DFT results

a (100)-oriented Co2HfSi2 surface (space group I4/mmm, #139) (thickness t = 3.7 Å) was studied in DFT (r2SCAN), where its density of states within about 0.2 eV of the Fermi level equals 0.737 states/eV per atom.
Within WC, a (10-10) thin film of SrIn2 (thickness of about 9 Å, with substitution of the outermost In by Bi) (remark: doubtful) is found to have a density of states within about 0.2 eV of the Fermi level of 0.360 states/eV per atom.
a (110)-oriented δ-TiN surface (thickness t = 5.9 Å) was studied in vdW-DF, where its density of states within about 0.2 eV of the Fermi level equals 0.497 states/eV per atom.
Within DFT (r2SCAN), TiNbSiGe (space group Cm, #8) is found to have a density of states within about 0.2 eV of the Fermi level of 0.418 states/eV per atom and a mean Fermi velocity of 5.269 10⁵ m/s.